DFT results

At the MACE-MPA-0 (machine-learned potential) level, L12 Pd3Sn (biaxial ε∥ = +2%, (110) plane) shows an energy relative to the unstrained cell of 9.855 meV/atom and a mean in-plane stress, positive in tension of 4.676 GPa.

At the DFT-LDA level, ZnMoN2 (P63/mmc) (+1.5% biaxial strain in the (10-10) plane) shows an energy relative to the unstrained cell of 7.174 meV/atom and a mean in-plane stress, positive in tension of 7.741 GPa.

According to DFT-LDA, tetragonal AgCd2InS4 (I-42m) (biaxial ε∥ = -3%, (001) plane) has an energy relative to the unstrained cell of 7.132 meV/atom and a mean in-plane stress, positive in tension of -1.616 GPa.

According to AM05, HgTe (P3221) (+2% biaxial strain in the (11-20) plane, other dimensions held) has an energy relative to the unstrained cell of 6.386 meV/atom and a mean in-plane stress, positive in tension of 1.778 GPa.

According to GGA-PBEsol, Hg2Mg4SeTe5 (P3m1) (-1.6% uniaxial strain along [11-20]) has an energy relative to the unstrained cell of 0.807 meV/atom and a uniaxial stress, positive in tension of -0.514 GPa.

According to GGA-PBEsol, triclinic Be2Al2Si2P5N (P1) (ε = -3.6% along [100], all other strain components zero) has an energy relative to the unstrained cell of 12.95 meV/atom and a uniaxial stress, positive in tension of -7.447 GPa.

At the GGA-PBEsol level, rhombohedral Cd2Zn3SSe4 (R3m) (biaxial ε∥ = -1.5%, (11-20) plane) shows an energy relative to the unstrained cell of 3.504 meV/atom and a mean in-plane stress, positive in tension of -1.565 GPa.

According to GGA-PBEsol, Pb5SeTe4 (C2/m) (+2% biaxial strain in the (010) plane) has an energy relative to the unstrained cell of 6.820 meV/atom and a mean in-plane stress, positive in tension of 1.638 GPa.